First-principles data

Pt4Te3Se (R3m), spin-orbit: if heavy by the Boltzmann equation for a metal (r2SCAN, scaled by Ziman's formula, with PBEsol's spin-orbit correction) -> phonon-limited resistivity at 77 K from the Ziman formula (r2SCAN, including any spin-orbit correction) 3.78 μΩ cm
HfSc3N4 (Cmmm) by the Boltzmann equation for a metal (r2SCAN, scaled by Ziman's formula, with PBEsol's spin-orbit correction) -> phonon-limited resistivity at 77 K from the Ziman formula (r2SCAN, including any spin-orbit correction) 0.43 μΩ cm
ZrHfAsTe (R3m), spin-orbit: if heavy by the Boltzmann equation for a metal (r2SCAN, scaled by Ziman's formula, with PBEsol's spin-orbit correction) -> phonon-limited resistivity at 77 K from the Ziman formula (r2SCAN, including any spin-orbit correction) 9.56 μΩ cm
PdTe (R3m), spin-orbit: if heavy by the Boltzmann equation for a metal (r2SCAN, scaled by Ziman's formula, with PBEsol's spin-orbit correction) -> phonon-limited resistivity at 77 K from the Ziman formula (r2SCAN, including any spin-orbit correction) 6.93 μΩ cm
OsO3 (Pm-3m), spin-orbit: if heavy by the Boltzmann equation for a metal (r2SCAN, scaled by Ziman's formula, with PBEsol's spin-orbit correction) -> phonon-limited resistivity at 77 K from the Ziman formula (r2SCAN, including any spin-orbit correction) 0.43 μΩ cm
Pt6AsTe3 (R3m), spin-orbit: if heavy by the Boltzmann equation for a metal (r2SCAN, scaled by Ziman's formula, with PBEsol's spin-orbit correction) -> phonon-limited resistivity at 77 K from the Ziman formula (r2SCAN, including any spin-orbit correction) 5.36 μΩ cm
ThSi2 (P6/mmm), spin-orbit: if heavy by the Boltzmann equation for a metal (r2SCAN, scaled by Ziman's formula, with PBEsol's spin-orbit correction) -> phonon-limited resistivity at 77 K from the Ziman formula (r2SCAN, including any spin-orbit correction) 2.12 μΩ cm
Mo3Ta (P4/mmm), spin-orbit: if heavy by the Boltzmann equation for a metal (r2SCAN, scaled by Ziman's formula, with PBEsol's spin-orbit correction) -> phonon-limited resistivity at 77 K from the Ziman formula (r2SCAN, including any spin-orbit correction) 0.55 μΩ cm
Sn4IrNi2 (R-3m), spin-orbit: if heavy by the Boltzmann equation for a metal (r2SCAN, scaled by Ziman's formula, with PBEsol's spin-orbit correction) -> phonon-limited resistivity at 77 K from the Ziman formula (r2SCAN, including any spin-orbit correction) 1.87 μΩ cm
Bi3Y4Te3 (P4mm), spin-orbit: if heavy by the Boltzmann equation for a metal (r2SCAN, scaled by Ziman's formula, with PBEsol's spin-orbit correction) -> phonon-limited resistivity at 77 K from the Ziman formula (r2SCAN, including any spin-orbit correction) 5.31 μΩ cm
Ta3Ru2 (R-3m), spin-orbit: if heavy by the Boltzmann equation for a metal (r2SCAN, scaled by Ziman's formula, with PBEsol's spin-orbit correction) -> phonon-limited resistivity at 77 K from the Ziman formula (r2SCAN, including any spin-orbit correction) 20.77 μΩ cm
HfZrOs2 (P4/mmm), spin-orbit: if heavy by the Boltzmann equation for a metal (r2SCAN, scaled by Ziman's formula, with PBEsol's spin-orbit correction) -> phonon-limited resistivity at 77 K from the Ziman formula (r2SCAN, including any spin-orbit correction) 0.67 μΩ cm
Lu3SiSe2 (Immm), spin-orbit: if heavy by the Boltzmann equation for a metal (r2SCAN, scaled by Ziman's formula, with PBEsol's spin-orbit correction) -> phonon-limited resistivity at 77 K from the Ziman formula (r2SCAN, including any spin-orbit correction) 3.21 μΩ cm
LiHf3B8 (P6/mmm), spin-orbit: if heavy by the Boltzmann equation for a metal (r2SCAN, scaled by Ziman's formula, with PBEsol's spin-orbit correction) -> phonon-limited resistivity at 77 K from the Ziman formula (r2SCAN, including any spin-orbit correction) 1.23 μΩ cm
ReTi2Si6 (C222), spin-orbit: if heavy by the Boltzmann equation for a metal (r2SCAN, scaled by Ziman's formula, with PBEsol's spin-orbit correction) -> phonon-limited resistivity at 77 K from the Ziman formula (r2SCAN, including any spin-orbit correction) 2.80 μΩ cm
Hf2Al5Si (P-4m2), spin-orbit: if heavy by the Boltzmann equation for a metal (r2SCAN, scaled by Ziman's formula, with PBEsol's spin-orbit correction) -> phonon-limited resistivity at 77 K from the Ziman formula (r2SCAN, including any spin-orbit correction) 1.38 μΩ cm
PbHf2B (P6_3/mmc), spin-orbit: if heavy by the Boltzmann equation for a metal (r2SCAN, scaled by Ziman's formula, with PBEsol's spin-orbit correction) -> phonon-limited resistivity at 77 K from the Ziman formula (r2SCAN, including any spin-orbit correction) 2.86 μΩ cm
ZrHf2MgN4 (I4/mmm), spin-orbit: if heavy by the Boltzmann equation for a metal (r2SCAN, scaled by Ziman's formula, with PBEsol's spin-orbit correction) -> phonon-limited resistivity at 77 K from the Ziman formula (r2SCAN, including any spin-orbit correction) 2.07 μΩ cm
CsY4BiTe4 (R3m), spin-orbit: if heavy by the Boltzmann equation for a metal (r2SCAN, scaled by Ziman's formula, with PBEsol's spin-orbit correction) -> phonon-limited resistivity at 77 K from the Ziman formula (r2SCAN, including any spin-orbit correction) 13.54 μΩ cm
Zn2Pt3Ba (Cmcm) by the Boltzmann equation for a metal (r2SCAN, scaled by Ziman's formula, with PBEsol's spin-orbit correction) -> phonon-limited resistivity at 77 K from the Ziman formula (r2SCAN, including any spin-orbit correction) 26.42 μΩ cm
Bi4SnHf3Cs (P6/mmm), spin-orbit: if heavy by the Boltzmann equation for a metal (r2SCAN, scaled by Ziman's formula, with PBEsol's spin-orbit correction) -> phonon-limited resistivity at 77 K from the Ziman formula (r2SCAN, including any spin-orbit correction) 15.13 μΩ cm
TaHfSi2AsSe (P4mm), spin-orbit: if heavy by the Boltzmann equation for a metal (r2SCAN, scaled by Ziman's formula, with PBEsol's spin-orbit correction) -> phonon-limited resistivity at 77 K from the Ziman formula (r2SCAN, including any spin-orbit correction) 5.09 μΩ cm
Ir2Si (Fm-3m), spin-orbit: if heavy by the Boltzmann equation for a metal (r2SCAN, scaled by Ziman's formula, with PBEsol's spin-orbit correction) -> phonon-limited resistivity at 77 K from the Ziman formula (r2SCAN, including any spin-orbit correction) 1.57 μΩ cm
InLaSb2 (P2_1/m), spin-orbit: if heavy by the Boltzmann equation for a metal (r2SCAN, scaled by Ziman's formula, with PBEsol's spin-orbit correction) -> phonon-limited resistivity at 77 K from the Ziman formula (r2SCAN, including any spin-orbit correction) 10.76 μΩ cm